Computed values

three-coordinated Si defect (2 × Si, 1 × O neighbors) near the interface of Si(001) with HfO$_{2}$, 0.6 Å into the Si from interface 2, the lower (001) face of Si against HfO2, total charge 0, reaction: Si-H + HF → Si-F + H2 | r²SCAN (remark: one path at one site in one model; not checked against measurements) | initial state (IS) energy with the noninteracting neutral passivated defect and HF gas molecule as the reference -0.10 eV | transition-state energy relative to the isolated neutral passivated site and gas-phase HF 1.02 eV | energy of the final configuration relative to an isolated uncharged passivated centre and one HF molecule in vacuum -1.36 eV | E(separated products) − E(separated reactants) -1.38 eV
SiO$_{2}$ on Si$_{0.5}$Ge$_{0.5}$(001) pseudomorphic to Si, Si dangling bond (backed by two Si and one Ge, a centre of the Pb family) near the interface, 0.9 Å into the Si0.5Ge0.5 from interface 1, total charge 0, reaction: Si-H + HF → Si-F + H2 | r2SCAN+rVV10 (remark: one path at one site in one model; not checked against measurements) | initial state (IS) energy with the noninteracting neutral passivated defect and HF gas molecule as the reference -0.50 eV | transition-state energy relative to the isolated neutral passivated site and gas-phase HF 1.02 eV | E(separated products) − E(separated reactants) -1.03 eV